P-3m1 CaMg2N2(0001) on P6322 SrTa4O11(11-20) | r²SCAN+rVV10 | work of separation: 1.99 J/m² | closest atomic contact across the interface: 1.88 Å | interfacial dipole energy: -1.74 eV